DFT results

- amorphous Y2O3, reaction Y-O + H2 → Y-H + H-O of one molecule with one Y-O bond, at one 2.49 Å bond picked as typical, with the attacked Y bonded to 5 O, and the leaving O to 4 Y at angles of 102°, 114° and 115° to the bond, in the product: r2SCAN+rVV10 (remark: a learned potential made the glass; other bonds change too; the molecule falls apart with no barrier) interatomic distance from the attacked Y center to the leaving-group O 3.91 Å, distance of the molecule's attacking hydrogen atom from the attacked yttrium atom 2.45 Å, H–H separation between the attacking and transferring atoms of the molecule 3.34 Å, internuclear distance r from the migrating H to the leaving-group O 0.98 Å